First-principles data

Crystal; Case; Theory; Remark; Result
melt-quenched amorphous InGaZnO4 (quench rate 270 K/ps); "Ga atom (with a share of the trapped electrons; neighbours O at 1.83, 1.84 and 1.91 Å; nearest metal Ga at 2.45 Å; 1.44 Å from the defect) at an O vacancy (charge 0; the missing O was bonded to 1 In and 2 Ga; nearest metals Ga at 1.4 Å, Ga at 1.5 Å, In at 2.3 Å, In at 3.3 Å and In at 3.7 Å)"; HSE06 on r²SCAN geometries; "such values missed their lab check; a learned potential made the glass; includes a lasting rearrangement of the glass; the sign means little, as η is near 1"; "quadrupole coupling C_Q of ⁷¹Ga 18.6 MHz; field-gradient asymmetry η 0.87"
amorphous InGaZnO_x (In/Ga/Zn molar ratio 3/1/2); "Ga atom (neighbours O at 1.84, 1.85 and 1.87 Å; H at 1.59 Å; nearest metal Ga at 3.08 Å; 1.59 Å from the defect) at an O vacancy holding two H (charge 0; as two H on metals; the missing O was bonded to 2 In and 1 Ga; nearest metals Ga at 1.8 Å, In at 2.1 Å, In at 2.4 Å, Ga at 3.4 Å and Zn at 3.5 Å)"; r²SCAN; "such values missed their lab check; a learned potential made the glass; the sign means little, as η is near 1"; "quadrupole coupling C_Q of ⁷¹Ga -12.0 MHz; field-gradient asymmetry η 0.88"
glassy Ga2O3; "Ga atom (bonded to 5 O; 2.64 Å from the defect) at an O vacancy holding two H (charge +2; as one H on metal and a hydroxyl; the missing O was bonded to 4 Ga; nearest metals Ga at 1.8 Å, Ga at 2.1 Å, Ga at 2.2 Å, Ga at 2.4 Å and Ga at 3.3 Å)"; r²SCAN; "such values missed their lab check; a learned potential made the glass"; "quadrupole coupling C_Q of ⁷¹Ga -15.1 MHz; field-gradient asymmetry η 0.45"
amorphous Ga-Zn oxide (Ga:Zn = 1:1); "Ga atom (bonded to 4 O; 3.80 Å from the defect) at an O vacancy holding two H (charge 0; as two H on metals; the missing O was bonded to 2 Ga and 1 Zn; nearest metals Ga at 1.8 Å, Zn at 1.9 Å, Ga at 2.2 Å, Zn at 3.2 Å and Ga at 3.2 Å)"; LAK on r²SCAN geometries; "such values missed their lab check; a learned potential made the glass"; quadrupole coupling C_Q of ⁷¹Ga 13.1 MHz